## cubic Ge (germanium) (Fd3̄m), 90° partial dislocation of Shockley type, Burgers vector 1/6⟨112⟩, line along ⟨110⟩, glide plane (111), core structure: glide set, with the double-period reconstruction, dipole array with cores 20 Å apart
dielectric-dependent r2SCAN hybrid on r2SCAN geometries results
remark: not checked against measurements
line energy (core, elastic and stacking fault parts): 0.492 eV/Å

## cubic Rh (rhodium metal) (Fm3̄m), 1/2⟨110⟩ dislocation of 60° character, 1/2⟨110⟩(111) slip system, dislocation line along ⟨110⟩, dipole array with a core–core distance of 24 Å
PBEsol results
remark: not checked against measurements
line energy (core and elastic parts): 1.513 eV/Å
prelogarithmic elastic factor: 0.763 eV/Å
excess volume per unit length: 2.6 Å³/Å

## InN (P63mc), threading edge (a-type) dislocation, Burgers vector 1/3⟨11-20⟩, line along [0001], glide plane (1-100), core structure: 4 ring, dipole array with cores 20 Å apart
LAK on r2SCAN geometries results
remark: not checked against measurements; the cell has little or no gap, so it may not be converged
line energy (core and elastic parts): 1.712 eV/Å

## cubic AlP (aluminum phosphide) (F4̄3m), 60° perfect dislocation, Burgers vector 1/2⟨110⟩, line along ⟨110⟩, glide plane (111), core structure: shuffle set, with a fivefold column, dipole array with cores 18 Å apart
r²SCAN results
remark: not checked against measurements
line energy (core and elastic parts, mean of the Al and P cores): 1.294 eV/Å
prelogarithmic elastic factor: 0.482 eV/Å
excess volume per unit length (mean of the Al and P cores): -2.2 Å³/Å

## Zr (P63/mmc), basal ⟨a⟩ edge dislocation, Burgers vector 1/3⟨11-20⟩, line along ⟨1-100⟩, glide plane (0001), dipole array with cores 27 Å apart
PBEsol results
remark: not checked against measurements
line energy (core and elastic parts): 0.576 eV/Å
prelogarithmic elastic factor: 0.222 eV/Å
excess volume per unit length: -0.5 Å³/Å

## hexagonal ZnO (zinc oxide) (P6₃mc), 90° basal-plane Shockley partial, b = 1/3⟨1-100⟩, line direction ⟨11-20⟩, slip plane (0001), lowest-energy core structure found, dislocation dipole array with core separation 15 Å
dielectric-dependent r2SCAN hybrid on r2SCAN geometries results
remark: not checked against measurements; the cell has little or no gap, so it may not be converged; a split core, whose energy depends on the cell; an electronic state is unsure
line energy (core, elastic and stacking fault parts, mean of the O and Zn cores): 0.834 eV/Å

## Si (Fd-3m), Frank partial of interstitial type, Burgers vector 1/3⟨111⟩, line along ⟨110⟩, fault plane (111), core structure: 5/7 ring, with every atom fourfold, dipole array with cores 19 Å apart
dielectric-dependent r2SCAN hybrid on r2SCAN geometries results
remark: not checked against measurements
line energy (core, elastic and stacking fault parts): 1.117 eV/Å

## Al (Fm-3m), Lomer edge dislocation, Burgers vector 1/2⟨110⟩, line along ⟨110⟩, glide plane (001), core structure: compact, dipole array with cores 42 Å apart
r2SCAN on PBEsol geometries results
remark: not checked against measurements
line energy (core and elastic parts): 0.897 eV/Å

## cubic Nb (niobium) (Im3̄m), 0° (screw) 1/2⟨111⟩ dislocation, slip vector 1/2⟨111⟩, line sense along ⟨111⟩, arrayed dipoles with a core-to-core spacing of 24 Å
r2SCAN on PBEsol geometries results
remark: not checked against measurements
line energy (core and elastic parts): 0.351 eV/Å

## cubic SiC (silicon carbide) (F4̄3m), undissociated screw dislocation, slip vector 1/2⟨110⟩, dislocation line ∥ ⟨110⟩, minimum-energy core of those found, 15 Å between the two cores of the dipole
dielectric-dependent r2SCAN hybrid on r2SCAN geometries results
remark: not checked against measurements; a split core, whose energy depends on the cell; the lowest core is split in two, so its energy depends on the cell
line energy (core and elastic parts): 2.007 eV/Å

## cubic BN (boron nitride) (F4̄3m), Frank partial at the edge of an interstitial-type faulted loop, Burgers vector b = 1/3⟨111⟩, dislocation line ∥ ⟨110⟩, stacking fault plane (111), most stable core found, periodic dipole array, core–core distance 12 Å
HSE06 on r2SCAN geometries results
remark: not checked against measurements; the cell has little or no gap, so it may not be converged
line energy (core, elastic and stacking fault parts, mean of the B and N cores): 4.039 eV/Å

## W (Im-3m), 1/2⟨111⟩ 71° mixed dislocation, Burgers vector 1/2⟨111⟩, line along ⟨111⟩, glide plane (110), dipole array with cores 22 Å apart
r2SCAN on PBEsol geometries results
remark: not checked against measurements
line energy (core and elastic parts): 2.171 eV/Å

## hexagonal GaN (gallium nitride) (P6₃mc), edge-type threading dislocation, Burgers vector 1/3⟨11-20⟩, line along [0001], glide plane (1-100), core structure: 5/7 ring, dipole array with cores 17 Å apart
dielectric-dependent r2SCAN hybrid on r2SCAN geometries results
remark: not checked against measurements
line energy (core and elastic parts): 2.411 eV/Å

## hexagonal AlN (aluminum nitride) (P6₃mc), non-dissociated basal ⟨a⟩ screw dislocation, Burgers vector 1/3⟨11-20⟩, line along ⟨11-20⟩, core structure: glide set, reconstructed with a double period, dipole array with cores 15 Å apart
dielectric-dependent r2SCAN hybrid on r2SCAN geometries results
remark: not checked against measurements
line energy (core and elastic parts): 2.124 eV/Å

## AlSb (F-43m), 90° Shockley partial, Burgers vector 1/6⟨112⟩, line along ⟨110⟩, glide plane (111), core structure: glide set, with the double-period reconstruction, dipole array with cores 21 Å apart
HSE06 on r2SCAN geometries results
remark: not checked against measurements
line energy (core, elastic and stacking fault parts, mean of the Al and Sb cores): 0.458 eV/Å

## cubic BAs (boron arsenide) (F4̄3m), 30° partial dislocation of Shockley type, Burgers vector 1/6⟨112⟩, line along ⟨110⟩, glide plane (111), core structure: glide set, with its core atoms paired along the line, dipole array with cores 16 Å apart
dielectric-dependent r2SCAN hybrid on r2SCAN geometries results
remark: not checked against measurements
line energy (core, elastic and stacking fault parts, mean of the As and B cores): 0.705 eV/Å